## bare α-quartz SiO$_2$(0001), closed by siloxane bridges, band of the symmetric C-H stretch of CH3 bonded to N (2 modes per cell) at the reacting site after the step SiMe3(NMe2) → SiMe3* + NMe2*, slab model with a cell area of 1.4 nm²
r2SCAN+rVV10 results
remark: such values missed their lab check in r2SCAN+rVV10; the product may have lower forms
lowest harmonic frequency in the band: 2974 cm⁻¹
ω$_{harm}$ (highest mode of the band): 2981 cm⁻¹
harmonic vibrational frequency for an electric field normal to the surface: 2981 cm⁻¹
harmonic frequency for in-plane polarization: 2976 cm⁻¹

## a-InGaZnO$_4$ (6.9 OH/nm²), band of the rock of SiH3 bonded to O (mixed with the skeletal bend at SiH3 bonded to O; 2 modes per cell) at the reacting site after the step O-H* + SiH3(NiPr2) → O-SiH3* + HNiPr2, slab model with a cell area of 1.2 nm²
r2SCAN+rVV10 results
remark: such values missed their lab check in r2SCAN+rVV10; one small patch, and a learned potential made the glass; the product may have lower forms
lowest harmonic frequency in the band: 719 cm⁻¹
ω$_{harm}$ (highest mode of the band): 742 cm⁻¹
harmonic vibrational frequency for an electric field normal to the surface: 736 cm⁻¹
harmonic frequency for in-plane polarization: 728 cm⁻¹